Simulation summary

- a-InZnO (In:Zn = 1:5), Zn atom (bonded to 4 O; 3.40 Å from the defect) at interstitial H (charge -1; as a hydroxyl; nearest metals Zn at 2.4 Å, Zn at 2.4 Å, Zn at 2.7 Å, Zn at 2.7 Å and Zn at 3.0 Å): r2SCAN (remark: not checked against measurements; a learned potential made the glass; it may ionize in a larger cell; metals trap two of the electrons, and in HSE06 such forms are almost never as stable as charge +1; includes a lasting rearrangement of the glass; without the cell's charged background, about 0.2 eV higher per unit of positive charge; with the core hole its sign may differ) Zn 1s binding energy shift in the initial-state approximation, relative to the Zn mean in the pristine film -0.05 eV, initial-state chemical shift of the Zn 1s XPS binding energy from the same atom's defect-free value 0.23 eV
- amorphous oxide with a metal composition of In:Ga:Zn = 1:1:2, Zn atom (bonded to 4 O; 2.99 Å from the defect) at interstitial H (charge +1; as a hydroxyl; nearest metals Ga at 2.5 Å, In at 2.6 Å, In at 2.7 Å, Ga at 2.9 Å and Zn at 3.0 Å): r2SCAN (remark: not checked against measurements; a learned potential made the glass; without the cell's charged background, about 0.2 eV higher per unit of positive charge; with the core hole its sign may differ) Zn 1s binding energy shift in the initial-state approximation, relative to the Zn mean in the pristine film -0.11 eV, initial-state chemical shift of the Zn 1s XPS binding energy from the same atom's defect-free value 0.09 eV
- a-GaZnO (Ga:Zn = 1:1), Zn atom (bonded to 4 O; 3.74 Å from the defect) at interstitial H (charge -1; as a hydroxyl; nearest metals Zn at 2.4 Å, Zn at 2.5 Å, Ga at 2.6 Å, Ga at 2.8 Å and Zn at 3.0 Å): r2SCAN (remark: not checked against measurements; a learned potential made the glass; metals trap two of the electrons; includes a lasting rearrangement of the glass; without the cell's charged background, about 0.2 eV higher per unit of positive charge; with the core hole its sign may differ) Zn 1s binding energy shift in the initial-state approximation, relative to the Zn mean in the pristine film -0.39 eV, initial-state chemical shift of the Zn 1s XPS binding energy from the same atom's defect-free value -0.09 eV
- amorphous oxide with a metal composition of In:Ga:Zn = 2:1:3, Zn atom (bonded to 4 O; 3.26 Å from the defect) at an O vacancy holding one H (charge -1; as H on metal; the missing O was bonded to 2 In and 2 Zn; nearest metals In at 1.4 Å, In at 2.3 Å, Zn at 2.4 Å, Zn at 3.1 Å and Zn at 3.1 Å): r2SCAN (remark: not checked against measurements; a learned potential made the glass; it may ionize in a larger cell; metals trap two of the electrons, and in HSE06 such forms are almost never as stable as charge +1; without the cell's charged background, about 0.2 eV higher per unit of positive charge; with the core hole its sign may differ) Zn 1s binding energy shift in the initial-state approximation, relative to the Zn mean in the pristine film 0.17 eV, initial-state chemical shift of the Zn 1s XPS binding energy from the same atom's defect-free value -0.06 eV
- amorphous oxide with a metal composition of In:Ga:Zn = 2:1:2, Zn atom (bonded to 4 O; 3.48 Å from the defect) at an O vacancy (charge +2; the missing O was bonded to 3 In; nearest metals In at 2.3 Å, In at 2.4 Å, In at 2.5 Å, Zn at 3.2 Å and In at 3.4 Å): r2SCAN (remark: not checked against measurements; a learned potential made the glass; includes a lasting rearrangement of the glass; without the cell's charged background, about 0.2 eV higher per unit of positive charge; with the core hole its sign may differ) Zn 1s binding energy shift in the initial-state approximation, relative to the Zn mean in the pristine film 0.41 eV, initial-state chemical shift of the Zn 1s XPS binding energy from the same atom's defect-free value 0.24 eV
- a-GaZnO (Ga:Zn = 2:1), Zn atom (bonded to 4 O; 3.43 Å from the defect) at an O vacancy (charge 0; the missing O was bonded to 3 Ga; nearest metals Ga at 1.3 Å, Ga at 1.8 Å, Ga at 2.9 Å, Zn at 3.4 Å and Ga at 3.5 Å): r2SCAN (remark: not checked against measurements; a learned potential made the glass; includes a lasting rearrangement of the glass; with the core hole its sign may differ) Zn 1s binding energy shift in the initial-state approximation, relative to the Zn mean in the pristine film -0.51 eV, initial-state chemical shift of the Zn 1s XPS binding energy from the same atom's defect-free value -0.27 eV
- a-GaZnO (Ga:Zn = 1:2), Zn atom (bonded to 4 O; 3.91 Å from the defect) at interstitial H (charge -1; as a hydroxyl; nearest metals Ga at 2.3 Å, Ga at 2.5 Å, Ga at 2.5 Å, Zn at 3.0 Å and Zn at 3.5 Å): r2SCAN (remark: not checked against measurements; a learned potential made the glass; metals trap two of the electrons, and in HSE06 such forms are almost never as stable as charge +1; without the cell's charged background, about 0.2 eV higher per unit of positive charge; with the core hole its sign may differ) Zn 1s binding energy shift in the initial-state approximation, relative to the Zn mean in the pristine film -0.16 eV, initial-state chemical shift of the Zn 1s XPS binding energy from the same atom's defect-free value -0.09 eV
- a-InZnO (In:Zn = 2:1), Zn atom (bonded to 4 O; 2.34 Å from the defect) at an O vacancy with one H 3.7 Å away (charge -1; as H on metal; the missing O was bonded to 1 In and 2 Zn; the metals nearest to the vacant site are Zn at 1.7 Å, In at 1.8 Å, Zn at 1.8 Å, Zn at 3.0 Å and In at 3.4 Å): r2SCAN (remark: not checked against measurements; a learned potential made the glass; it may ionize in a larger cell; metals trap two of the electrons, and in HSE06 such forms are almost never as stable as charge +1; without the cell's charged background, about 0.2 eV higher per unit of positive charge; with the core hole its sign may differ) Zn 1s binding energy shift in the initial-state approximation, relative to the Zn mean in the pristine film 0.31 eV, initial-state chemical shift of the Zn 1s XPS binding energy from the same atom's defect-free value 0.06 eV
- low-density amorphous InGaZnO$_{4}$ (4.75 g/cm³), Zn atom (bonded to 4 O; 3.17 Å from the defect) at an O vacancy holding two H (charge 0; as two H on metals; the missing O was bonded to 1 In and 3 Zn; nearest metals Zn at 1.8 Å, In at 1.9 Å, Zn at 2.0 Å, Zn at 3.2 Å and Zn at 3.2 Å): r2SCAN (remark: not checked against measurements; a learned potential made the glass; includes a lasting rearrangement of the glass; with the core hole its sign may differ) Zn 1s binding energy shift in the initial-state approximation, relative to the Zn mean in the pristine film -0.07 eV, initial-state chemical shift of the Zn 1s XPS binding energy from the same atom's defect-free value -0.05 eV
- amorphous In-Ga-Zn oxide (In:Ga:Zn = 1:2:1), Zn atom (bonded to 3 O; to 4 O without the defect; 2.65 Å from the defect) at an O vacancy (charge +2; the missing O was bonded to 1 In, 1 Ga and 2 Zn; nearest metals Ga at 2.5 Å, In at 2.6 Å, Zn at 2.6 Å, Zn at 3.4 Å and Ga at 3.5 Å): r2SCAN (remark: not checked against measurements; a learned potential made the glass; without the cell's charged background, about 0.2 eV higher per unit of positive charge; with the core hole its sign may differ) Zn 1s binding energy shift in the initial-state approximation, relative to the Zn mean in the pristine film 1.20 eV, initial-state chemical shift of the Zn 1s XPS binding energy from the same atom's defect-free value 1.07 eV
- amorphous oxide with a metal composition of In:Ga:Zn = 1:3:6, Zn atom (bonded to 4 O; 3.53 Å from the defect) at an O vacancy holding two H (charge +2; as one H on metal and a hydroxyl; the missing O was bonded to 1 Ga and 3 Zn; nearest metals Ga at 1.6 Å, Zn at 2.1 Å, Zn at 2.1 Å, Zn at 2.6 Å and In at 3.4 Å): r2SCAN (remark: not checked against measurements; a learned potential made the glass; without the cell's charged background, about 0.2 eV higher per unit of positive charge; with the core hole its sign may differ) Zn 1s binding energy shift in the initial-state approximation, relative to the Zn mean in the pristine film 0.05 eV, initial-state chemical shift of the Zn 1s XPS binding energy from the same atom's defect-free value 0.13 eV
- a-InZnO (In:Zn = 1:3), Zn atom (bonded to 4 O; 3.86 Å from the defect) at interstitial H (charge +1; as a hydroxyl; nearest metals Zn at 2.4 Å, Zn at 2.5 Å, Zn at 2.7 Å, In at 2.8 Å and Zn at 3.0 Å): r2SCAN (remark: not checked against measurements; a learned potential made the glass; without the cell's charged background, about 0.2 eV higher per unit of positive charge; with the core hole its sign may differ) Zn 1s binding energy shift in the initial-state approximation, relative to the Zn mean in the pristine film 0.20 eV, initial-state chemical shift of the Zn 1s XPS binding energy from the same atom's defect-free value 0.00 eV
- amorphous oxide with a metal composition of In:Ga:Zn = 1:1:4, Zn atom (bonded to 4 O; 2.45 Å from the defect) at interstitial H (charge +1; as a hydroxyl; nearest metals Zn at 2.4 Å, Zn at 2.4 Å, Zn at 2.4 Å, Zn at 2.6 Å and In at 2.7 Å): r2SCAN (remark: not checked against measurements; a learned potential made the glass; includes a lasting rearrangement of the glass; without the cell's charged background, about 0.2 eV higher per unit of positive charge; with the core hole its sign may differ) Zn 1s binding energy shift in the initial-state approximation, relative to the Zn mean in the pristine film -0.02 eV, initial-state chemical shift of the Zn 1s XPS binding energy from the same atom's defect-free value 0.12 eV
- a-InZnO (In:Zn = 1:2), Zn atom (neighbours O at 1.93, 1.94 and 1.95 Å; H at 1.65 Å; nearest metal In at 2.91 Å; 1.65 Å from the defect) at an O vacancy holding two H (charge +2; as one H on metal and a hydroxyl; the missing O was bonded to 2 In and 1 Zn; nearest metals Zn at 1.9 Å, In at 2.0 Å, In at 2.0 Å, In at 3.2 Å and Zn at 3.9 Å): r2SCAN (remark: not checked against measurements; a learned potential made the glass; without the cell's charged background, about 0.2 eV higher per unit of positive charge; with the core hole its sign may differ) Zn 1s binding energy shift in the initial-state approximation, relative to the Zn mean in the pristine film 0.70 eV, initial-state chemical shift of the Zn 1s XPS binding energy from the same atom's defect-free value 1.14 eV
- a-InZnO (In:Zn = 1:1), Zn atom (neighbours O at 1.97, 1.98, 2.02 and 2.10 Å; nearest metal Zn at 2.95 Å; 2.08 Å from the defect) at an O vacancy (charge +2; the missing O was bonded to 2 In and 2 Zn; nearest metals Zn at 2.1 Å, In at 2.3 Å, Zn at 2.5 Å, In at 3.0 Å and In at 3.6 Å): r2SCAN (remark: not checked against measurements; a learned potential made the glass; includes a lasting rearrangement of the glass; without the cell's charged background, about 0.2 eV higher per unit of positive charge; with the core hole its sign may differ) Zn 1s binding energy shift in the initial-state approximation, relative to the Zn mean in the pristine film 0.57 eV, initial-state chemical shift of the Zn 1s XPS binding energy from the same atom's defect-free value 0.55 eV
- amorphous oxide with a metal composition of In:Ga:Zn = 3:1:1, Zn atom (bonded to 4 O; to 3 O without the defect; 3.68 Å from the defect) at an O vacancy holding two H (charge 0; as two H on metals; the missing O was bonded to 3 In and 1 Zn; nearest metals In at 2.1 Å, In at 2.1 Å, Zn at 2.3 Å, In at 2.5 Å and Zn at 2.9 Å): r2SCAN (remark: not checked against measurements; a learned potential made the glass; with the core hole its sign may differ) Zn 1s binding energy shift in the initial-state approximation, relative to the Zn mean in the pristine film 0.32 eV, initial-state chemical shift of the Zn 1s XPS binding energy from the same atom's defect-free value -0.32 eV